Simulation summary

diamond cubic Si (space group Fd-3m), Ge on Si's site, neutral, 1e20 defects/cm³; r2SCAN + T-matrix and Boltzmann transport (remark: this method missed its lab check); κ_lat at room temperature with the defects modeled as pure mass disorder 104 W/(m K); lattice thermal conductivity κL at room temperature including only the force-constant perturbation of the defect 163 W/(m K)
wurtzite InN (space group P63mc), Sn on In's site, charge +1, no free-carrier scattering, 1e20 defects/cm³, averaged over directions; r2SCAN + T-matrix and Boltzmann transport (remark: this method missed its lab check on dopants that give free carriers; the defect's scattering is probably a little low); κL (300 K, boundary MFP 20 nm) 11.8 W/(m K); κL (300 K, boundary MFP 100 nm) 31.1 W/(m K); κL (300 K, boundary MFP 1000 nm) 65.8 W/(m K)
AlSb (space group F-43m), interstitial H, charge -1, no free-carrier scattering, 1e20 defects/cm³; HSE06 (partly with r2SCAN force constants) + T-matrix and Boltzmann transport (remark: the same calculation in r2SCAN missed its lab check on dopants that give free carriers; the defect's scattering is probably a little low; rough, as an atom is too loosely held to be harmonic); κ_lat at room temperature with defect-induced IFC changes alone (defect mass set to zero) 27.7 W/(m K)
GaP, S_P center, q = +1, defect density 1×10²⁰ cm⁻³, without phonon-carrier scattering; PBEsol (partly with r2SCAN force constants) + T-matrix and Boltzmann transport (remark: the same calculation in r2SCAN missed its lab check on dopants that give free carriers; the defect's scattering is probably a little low); lattice thermal conductivity κL at room temperature including only the force-constant perturbation of the defect 76.9 W/(m K)
GaN, nitrogen monovacancy (V_N), +1 charge state, 1 × 10²⁰ defects per cm³, excluding scattering by free carriers, isotropic average; PBEsol (partly with r2SCAN force constants) + T-matrix and Boltzmann transport (remark: the same calculation in r2SCAN missed its lab check on dopants that give free carriers; the defect's scattering is probably a little low; a lower structure may have been missed; this charge state may not be the stable one); κL (300 K, boundary MFP 20 nm) 15.6 W/(m K); κL (300 K, boundary MFP 100 nm) 30.6 W/(m K); κL (300 K, boundary MFP 1000 nm) 49.7 W/(m K)
C (space group Fd-3m), interstitial Mg, charge +2, no free-carrier scattering, 1e20 defects/cm³; HSE06 (partly with r2SCAN force constants) + T-matrix and Boltzmann transport (remark: the same calculation in r2SCAN missed its lab check on dopants that give free carriers; from a small supercell, whose images affect the defect strongly); κ_lat at room temperature with defect-induced IFC changes alone (defect mass set to zero) 812 W/(m K)
cubic BN, Cu_i center, q = +1, without phonon-carrier scattering; r2SCAN + T-matrix and Boltzmann transport (remark: this method missed its lab check on dopants that give free carriers; the defect's scattering is probably a little low; may not be converged in the phonon mesh; rough, as it's largely extrapolated to long waves); phonon thermal conductivity at room temperature and a defect density of 1 × 10²¹ cm⁻³ 52.2 W/(m K)
α-Al2O3 (space group R-3c), Ca on Al's site, charge -1, no free-carrier scattering, averaged over directions; PBEsol (partly with r2SCAN force constants) + T-matrix and Boltzmann transport (remark: the same calculation in r2SCAN missed its lab check on dopants that give free carriers; the defect's scattering is probably a little low); phonon thermal conductivity at room temperature and a defect density of 1 × 10¹⁷ cm⁻³ 36.4 W/(m K); lattice thermal conductivity κL (300 K, 1e18 defects/cm³) 36.3 W/(m K); lattice thermal conductivity at room temperature for a defect concentration of 1 × 10¹⁹ cm⁻³ 35.3 W/(m K); κL at room temperature with 1 × 10²⁰ defects/cm³ 29.6 W/(m K); phonon thermal conductivity at room temperature and a defect density of 1 × 10²¹ cm⁻³ 17.1 W/(m K)
cubic In2O3, Fe_In center, S6-symmetric In site, charge +2, 3 unpaired electrons, no free-carrier scattering, 1e20 defects/cm³; r2SCAN + T-matrix and Boltzmann transport (remark: this method missed its lab check on dopants that give free carriers; the defect's scattering is probably a little low; leaves out scattering by the defect's spin or reorientation; the change in the bonds probably reaches beyond the atoms calculated); lattice thermal conductivity κL at room temperature including only the force-constant perturbation of the defect 12.1 W/(m K)
zinc blende AlP (space group F-43m), F_P center, uncharged, F shifted off its lattice site, akin to an interstitial next to a vacancy, 1E20 defects per cm³; HSE06 (partly with r2SCAN force constants) + T-matrix and Boltzmann transport (remark: the same calculation in r2SCAN missed its lab check); κ_lat at room temperature with the defects modeled as pure mass disorder 97.6 W/(m K); lattice thermal conductivity κL at room temperature including only the force-constant perturbation of the defect 41.5 W/(m K)
ZnO, Ge_Zn center, +2 charge state, 1 × 10²⁰ defects per cm³, excluding scattering by free carriers, isotropic average; PBEsol (partly with r2SCAN force constants) + T-matrix and Boltzmann transport (remark: the same calculation in r2SCAN missed its lab check on dopants that give free carriers; the defect's scattering is probably a little low); lattice thermal conductivity κL at room temperature including only the force-constant perturbation of the defect 36.5 W/(m K)
4H-SiC, Ni_Si center, hexagonal Si position in the 4H lattice, charge q = -1, 3 unpaired e⁻, free-carrier scattering omitted, defects at 1E20/cm3, directional avg.; PBEsol (partly with r2SCAN force constants) + T-matrix and Boltzmann transport (remark: the same calculation in r2SCAN missed its lab check on dopants that give free carriers; leaves out scattering by the defect's spin or reorientation; from a small supercell, whose images affect the defect strongly); κ_lat at room temperature with the defects modeled as pure mass disorder 265 W/(m K)
β-Ga2O3 (space group C2/m), P_Ga center, +2 charge state, tetrahedrally coordinated Ga site, defect density 1×10^20 cm^-3, without phonon-carrier scattering, cell with b < c < a; r2SCAN + T-matrix and Boltzmann transport (remark: this method missed its lab check on dopants that give free carriers; the defect's scattering is probably a little low); lattice thermal conductivity along the a axis at room temperature 12.3 W/(m K); κph (∥ b, T = 300 K) 18.7 W/(m K); lattice thermal conductivity κL along c* at room temperature 15.9 W/(m K)
beta-Si3N4 (space group P63/m), O_N center, N site at Wyckoff 2c (3-fold axis), q = -1, without phonon–carrier scattering, defect density 1e20 cm⁻³, orientational average; PBEsol (partly with r2SCAN force constants) + T-matrix and Boltzmann transport (remark: the same calculation in r2SCAN missed its lab check on dopants that give free carriers; the defect's scattering is probably a little low; this method makes the pure crystal's conductivity far too high); lattice thermal conductivity κL at room temperature including only the force-constant perturbation of the defect 92.9 W/(m K)
monoclinic HfO2 (space group P21/c), C on Hf's site, neutral, C relaxed off the site, like an interstitial beside a vacancy, 1e20 defects/cm³, averaged over directions; HSE06 (partly with r2SCAN force constants) + T-matrix and Boltzmann transport (remark: the same calculation in r2SCAN missed its lab check; the host's anharmonic force constants fit less well than usual); κ_lat at room temperature with the defects modeled as pure mass disorder 12.2 W/(m K); lattice thermal conductivity κL at room temperature including only the force-constant perturbation of the defect 8.98 W/(m K)
GaAs, Mn_Ga center, q = -1, S = 5/2, without phonon–carrier scattering, n_def = 1×10²⁰ cm⁻³; PBEsol (partly with r2SCAN force constants) + T-matrix and Boltzmann transport (remark: the same calculation in r2SCAN missed its lab check on dopants that give free carriers; the defect's scattering is probably a little low; leaves out scattering by the defect's spin or reorientation); lattice thermal conductivity κL at room temperature including only the force-constant perturbation of the defect 25.2 W/(m K)
wurtzite AlN, bismuth dopant on an aluminum site, charge +2, no free-carrier scattering, 1e20 defects/cm³, averaged over directions; PBEsol (partly with r2SCAN force constants) + T-matrix and Boltzmann transport (remark: the same calculation in r2SCAN missed its lab check on dopants that give free carriers; the defect's scattering is probably a little low; from a small supercell, whose images affect the defect strongly); lattice thermal conductivity κL at room temperature including only the force-constant perturbation of the defect 198 W/(m K)
zinc blende BP, Ta_B center, defect charge +2, Ta in a relaxed off-site position, scattering by free carriers excluded, 1e20 defects per cm³; HSE06 (partly with r2SCAN force constants) + T-matrix and Boltzmann transport (remark: the same calculation in r2SCAN missed its lab check on dopants that give free carriers; from a small supercell, whose images affect the defect strongly); κL (300 K, boundary MFP 20 nm) 24.1 W/(m K); κL (300 K, boundary MFP 100 nm) 46.6 W/(m K); κL (300 K, boundary MFP 1000 nm) 65.9 W/(m K)
GaSb, Ge_Sb center, q = -1, defect density 1×10²⁰ cm⁻³, without phonon-carrier scattering; r2SCAN + T-matrix and Boltzmann transport (remark: this method missed its lab check on dopants that give free carriers; the defect's scattering is probably a little low); lattice thermal conductivity κL at room temperature including only the force-constant perturbation of the defect 33.9 W/(m K)
AlAs, B_i center, q = +1, defect density 1×10²⁰ cm⁻³, without phonon-carrier scattering; PBEsol (partly with r2SCAN force constants) + T-matrix and Boltzmann transport (remark: the same calculation in r2SCAN missed its lab check on dopants that give free carriers; the defect's scattering is probably a little low; from a small supercell, whose images affect the defect strongly; rough, as a distortion around the defect is nearly unstable; rough, as it relaxed to another structure than r2SCAN's; that move may be an artifact of one k-point); κ_lat at room temperature with defect-induced IFC changes alone (defect mass set to zero) 26.5 W/(m K)
InAs, S_As center, q = +1, defect density 1×10²⁰ cm⁻³, without phonon-carrier scattering; PBEsol (partly with r2SCAN force constants) + T-matrix and Boltzmann transport (remark: the same calculation in r2SCAN missed its lab check on dopants that give free carriers; the defect's scattering is probably a little low; the host's gap nearly or wholly closes in this functional); lattice thermal conductivity κL at room temperature including only the force-constant perturbation of the defect 18.2 W/(m K)
rutile GeO2, In_Ge center, direction-averaged, defect charge -1, carrier-phonon scattering not included; r2SCAN + T-matrix and Boltzmann transport (remark: this method missed its lab check on dopants that give free carriers; the defect's scattering is probably a little low); phonon thermal conductivity at room temperature and a defect density of 1 × 10¹⁷ cm⁻³ 53.5 W/(m K); lattice thermal conductivity κL (300 K, 1e18 defects/cm³) 53.3 W/(m K); lattice thermal conductivity at room temperature for a defect concentration of 1 × 10¹⁹ cm⁻³ 51.5 W/(m K); κL at room temperature with 1 × 10²⁰ defects/cm³ 41.8 W/(m K); phonon thermal conductivity at room temperature and a defect density of 1 × 10²¹ cm⁻³ 22.3 W/(m K)
ZnInGaO4 (space group R3m), Mg_i center, ordered host, 1×10²⁰ defects per cm³ in charge state +2, excluding free-carrier scattering; PBEsol (partly with r2SCAN force constants) + T-matrix and Boltzmann transport (remark: the same calculation in r2SCAN missed its lab check on dopants that give free carriers; the defect's scattering is probably a little low; the real, disordered material conducts heat much less well); 300 K lattice thermal conductivity k⊥c 19.6 W/(m K); κL ∥ c at room temperature 16.2 W/(m K)